Simulation summary

1. orthorhombic La2CuAg2 (Amm2, no. 38): r²SCAN λ_dip (reflectance) 410 nm, dip reflectance 39 %